DFT results

* ordered ZrS1.75Se0.25, S-site P (site 3 of 3) in a sheet, sublattice concentration 1/21: DFT (LDA) (remark: doubtful) work function φ 6.6 eV